Calculated properties

SevenNet-l3i5+D3(BJ) (machine-learned potential) gives bromoform (CHBr3) (P63) (at 3 GPa) (remark: without LO-TO splitting) a top zone-centre optical mode of 3137 cm⁻¹.
As measured, unstrained SnSe (Pnma) has a smallest direct gap of 1.3 eV (bulk). r2SCANh predicts that orthorhombic stannous selenide (Pnma) (+1.12% shear deformation between [010] and [001]) has a calculated minimum direct energy gap of 1.553 eV.
hybrid DFT (HSE06) predicts that Mg4ZnS5 (R3m) (+1.5% uniaxial strain along [11-20]) has a calculated minimum direct energy gap of 3.833 eV, a strain energy per atom of 0.934 meV per atom and a σ (uniaxial, tension positive) of 0.935 GPa.
LDA (VWN) gives MnCr₆Ga₆ (Immm) an average DOS within approximately ±0.4 eV of the Fermi level of 0.798 states/eV per atom, a spin polarisation of the electronic states near the Fermi level of 10.53 % and a highest spin magnetic moment among all atomic sites of 3.381 μB.
hybrid DFT (HSE06) predicts that MgPdGa (I4mm) has an average DOS within approximately ±0.2 eV of the Fermi level of 0.233 states/eV per atom and an average band velocity magnitude at E_F of 10.41 10⁵ m/s.
DFT (PBEsol) predicts that TiAl₇ (Fm3̄m) (+1% (001) biaxial strain) has a calculated band-gap energy of 0.0 eV.
DFT (r2SCAN) predicts that Ni₅B₂ (Cmmm) (remark: doubtful) has an orbital moment of the most magnetic element of 0.024 μB.
DFT (PBEsol) gives TiNiCu₄Al₂ (Pmmm) (+2% (010) biaxial strain) an average DOS within approximately ±0.2 eV of the Fermi level of 0.593 states/eV per atom, a strain energy per atom of 6.590 meV per atom and an average in-plane normal stress (+ tensile, − compressive) of 4.166 GPa.
DFT (r2SCAN) gives MoWO₅ (C2/c) a calculated band-gap energy of 0.0 eV.
DFT (r2SCAN) predicts that Ca₂IrO₄ (I4/mmm) (constrained to the Sr₂IrO₄ lattice) has an average DOS within approximately ±0.2 eV of the Fermi level of 0.545 states/eV per atom.
HSE12s gives V2Pt2Se5Te3 (P3m1) (spins ferromagnetic) a calculated band-gap energy of 0.0 eV.
mBEEF predicts that MnCo₂Al (P4₂/mmc) (remark: doubtful: the average over energy may be far from the value at the Fermi level itself, and can even change the other way) has an average DOS within approximately ±0.4 eV of the Fermi level of 0.669 states/eV per atom.
WC gives Na₂MgZrSeS₃ (P1) (remark: doubtful: it includes the strain energy of another functional's geometry) a total energy with respect to the Pm-ordered phase of -4.062 meV per atom.
DFT (r2SCAN) predicts that Ni₈Ga (I4/mmm) has a transverse sound velocity v_t of the polycrystalline aggregate of 3.197 km/s and a Debye temperature derived from elastic moduli of 481.8 K.
MACE-MPA-0+D3(BJ) (machine-learned potential) gives SrPb₃Ti₄O₁₂ (Amm2) a lowest zone-centre optic mode frequency (negative when imaginary) of 50.07 cm⁻¹.
r2SCAN+D3(BJ) predicts that Ta₂ReS₄Se₂ (P3m1) has a ΔH_f of -0.9 eV/atom.